Calculated properties

With PBE, we obtain for EuPdPtAs2 [#129] (-1.5% biaxial strain in the (001) plane) (remark: doubtful: the k-mesh, or the interpolation on it, may be too coarse) a near-Fermi-level density of states (DOS, window half-width ≈ 0.2 eV) of 0.968 states/eV per atom and a DOS spin polarization near EF of 54.47 %.

With PBEsol, we obtain for VTaCSi [#160] a formation energy from the elements of -0.5 eV per atom.

Calculations on Ca2Mg4AsBi3 [#8] (+1.2% uniaxial strain along [001]) with PBE yield a mean atomic volume of 29 Å³/atom.

With optB88-vdW, we obtain for ordered W0.5Mo0.5Se2 [#187] (+2.25% biaxial strain in the (0001) plane) a mean atomic volume of 22 Å³/atom.

With optB88-vdW, we obtain for HfSn3O6 [#123] (at 4 GPa) a mean atomic volume of 14 Å³/atom.

Calculations on GaGeSbTe4 [#119] with PBE yield a formation energy from the elements of 0.0 eV per atom.

With LDA, we obtain for PbO [Pmn21] (+1.5% biaxial strain in the (010) plane, other dimensions held) (remark: doubtful) an energy relative to the unstrained structure of 4.465 meV/atom and a mean biaxial stress (tension positive) of 2.658 GPa.

Calculations on HfWO5 [#6] (-3% biaxial strain in the (010) plane) with PBEsol yield a mean atomic volume of 13 Å³/atom.